Crystal  Case  Functional  Remark  QTAIM charge of that N atom [e]
amorphous indium gallium oxide (1:1 In:Ga) with one O replaced by N  0 charge state, N coordinated by two Ga (1.87, 1.90 Å) and one In (2.11 Å)  r2SCAN  a learned potential made the glass  -1.18
amorphous indium gallium oxide (1:2 In:Ga) with one O replaced by N  net charge 0, N-Ga bond distances: 1.92/1.95/1.98 Å  r2SCAN  a learned potential made the glass  -1.17
one N atom replacing one O atom in amorphous In-Ga-Zn oxide (In:Ga:Zn atomic ratio 3:2:1)  0 charge state, N coordinated by two Ga (1.89, 1.98 Å) and one In (2.23 Å)  r2SCAN  a learned potential made the glass  -1.18
N on O's site in amorphous In-Zn oxide (In:Zn = 1:1)  charge 0, with N bonded to Zn at 1.93 Å, In at 2.08 Å, In at 2.19 Å  r2SCAN  a learned potential made the glass  -1.10
single N-for-O substitution in a low-density model of amorphous InGaZnO4 at 5.53 g/cm³  charge 0, with N bonded to Ga at 2.01 Å, In at 2.23 Å, In at 2.30 Å, In at 2.48 Å, In at 2.54 Å  r2SCAN  a learned potential made the glass  -1.29
one N atom replacing one O atom in amorphous In-Ga-Zn oxide (In:Ga:Zn atomic ratio 4:1:1)  charge 0, with N bonded to In at 2.16 Å, In at 2.18 Å, In at 2.27 Å, In at 2.48 Å  r2SCAN  a learned potential made the glass  -1.20
amorphous indium gallium oxide (3:1 In:Ga) with one O replaced by N  0 charge state, N coordinated by two Ga (1.86, 2.00 Å) and one In (2.14 Å)  r2SCAN  a learned potential made the glass  -1.13
N on O's site in amorphous Ga-Zn oxide (Ga:Zn = 2:1)  charge 0, with N bonded to Ga at 1.88 Å, Zn at 1.98 Å, Ga at 2.01 Å  r2SCAN  a learned potential made the glass  -1.17
nitrogen incorporated in place of oxygen in the amorphous In2O3 network  charge 0, with N bonded to In at 2.11 Å, In at 2.24 Å, In at 2.27 Å, In at 2.38 Å  r2SCAN  a learned potential made the glass  -1.15
one N atom replacing one O atom in amorphous In-Ga-Zn oxide (In:Ga:Zn atomic ratio 3:1:2)  charge 0, with N bonded to Zn at 1.93 Å, Zn at 2.10 Å, In at 2.22 Å, In at 2.47 Å  r2SCAN  a learned potential made the glass  -1.16
one N atom replacing one O atom in amorphous In-Ga-Zn oxide (In:Ga:Zn atomic ratio 2:3:1)  0 charge state, N coordinated by two Ga (1.90, 1.90 Å) and one In (2.19 Å)  r2SCAN  a learned potential made the glass  -1.13
N on O's site in amorphous Ga2O3  charge 0, with N bonded to Ga at 1.87 Å, Ga at 1.88 Å, Ga at 1.99 Å  r2SCAN  a learned potential made the glass  -1.18
N on O's site in amorphous In-Ga-Zn oxide (In:Ga:Zn = 2:1:1)  charge 0, with N bonded to Ga at 1.86 Å, Zn at 1.87 Å, In at 2.12 Å  r2SCAN  a learned potential made the glass  -1.17
N on O's site in amorphous In-Ga-Zn oxide (In:Ga:Zn = 2:1:3)  charge 0, with N bonded to Zn at 1.89 Å, Zn at 1.93 Å, In at 2.10 Å  r2SCAN  a learned potential made the glass  -1.11
one N atom replacing one O atom in amorphous In-Ga-Zn oxide (In:Ga:Zn atomic ratio 1:3:2)  0 charge state, N coordinated by two Ga (1.89, 1.89 Å) and one In (2.20 Å)  r2SCAN  a learned potential made the glass  -1.24